Simulation summary

Task: estimate the r²SCAN result for Mg1 Te2 Zn1 in R-3m.
Answer: density 5.729 g cm⁻³, average nearest-neighbor distance 2.905 Å, a-axis lattice constant 4.126 Å and mean bond length between the Mg site and its 6 nearest neighbours 2.963 Å

Q: What does HSE06 give for In3 Na5 O4 in P2?
A: The calculated band gap is 0.00 eV.

Task: estimate the GGA-PBE result for ScAlN2 in C2/m (+0.8% biaxial strain in the (010) plane).
Answer: hole effective mass (harmonic mean over directions) 0.422 m_e, ΔE vs. the undeformed cell 1.745 meV/atom and mean in-plane stress σ∥ (positive = tensile) 3.715 GPa

Q: What does r2SCAN+D3(BJ) give for Cd1 Pb1 Te2 in P3m1?
A: The hole effective mass (harmonic mean over directions) is 0.455 m_e.